{"formula": "otherwise clean InAs(110)", "case": "reaction CH3* → CH3(g) (desorption of a radical) at a surface In atom, a neighbouring As bears nothing, 1.57 nm² cell", "xc": "RPBE//r²SCAN+rVV10", "remark": "not checked against measurements", "energy of desorption [eV]": 0.78}
{"formula": "otherwise adsorbate-free AlAs(110) surface", "case": "reaction Al(CH3)2* → AlCH3* + CH3(g) (desorption of a radical) at a surface As atom, 1.36 nm² cell", "xc": "RPBE//r²SCAN+rVV10", "remark": "not checked against measurements", "energy of desorption [eV]": 2.52}